Crystal  Case  Method  Remark  Result
gas-phase reaction NiCp2 + H2 → NiCpH + CpH  -  PBE0-D3(BJ)  not checked against measurements  ΔrH(298 K) 151.1 kJ/mol; reaction entropy change at 298 K, 1 bar 84 J/(mol K)
gas-phase reaction Mo(CO)5 + Si(OH)(CH3)(OSiH3)2 → MoH(OSi(CH3)(OSiH3)2)(CO)5  second reactant: a molecular model of a silanol beside a methyl; surface modeled: a low-k organosilicate  PBE0-D3(BJ)//ωB97X-D3(BJ)  not checked against measurements; the product's new H bridges the metal and a ligand's carbon  reaction enthalpy ΔHr (298 K) 21.1 kJ/mol
gas-phase reaction Se(tBu)2 → SeH(tBu) + Me2C=CH2  -  ωB97M(2)//PBE0-D3(BJ)  not checked against measurements  ΔrH(298 K) 72.2 kJ/mol
gas-phase reaction Ir(hfac)(C2H4)2 + NH3 → Ir(NH2)(C2H4)2 + Hhfac  hfac: hexafluoroacetylacetonato  ωB97M-V//PBE0-D3(BJ)  not checked against measurements  ΔrH(298 K) 183.8 kJ/mol; free energy change ΔG for the reaction at 298 K, 1 bar 166 kJ/mol; free energy change ΔG for the reaction at 500 K, 1 bar 153 kJ/mol; free energy change ΔG for the reaction at 700 K, 1 bar 139 kJ/mol